DFT results

We ran transition-state theory on r²SCAN+rVV10 (no better than guessing on published processes) on the initial uptake of Hf(NO3)4 after the inhibitor bis(dimethylamino)dimethylsilane (100 Pa; a full layer wherever it stays) on clean Cu(111) vs. amorphous SiO2 with 4.1 OH/nm² (precursor at 10 Pa) (remark: this method missed its lab check on sticking probabilities; first steps on ideal surfaces, not a film's selectivity; one patch of a glass that a learned potential made; the slab has a lower form; this approach missed its lab check on selectivity; uptake on Cu(111) may be too high; uptake on SiO2 is rough) and found that its log10 of the uptake rate on Cu(111) over that on SiO2 (150 °C) is 10.2, its log10 of the uptake rate on Cu(111) over that on SiO2 (250 °C) is 8.8 and its log10 of the uptake rate on Cu(111) over that on SiO2 (350 °C) is 8.2.